DFT results

At the r2SCAN level, Al2B4As5P (Cm) shows a ΔH$_{mix}$ relative to AlB$_{2}$As$_{3}$ (P3m1) and AlB$_{2}$P$_{3}$ (P3m1) of 13.21 meV per atom.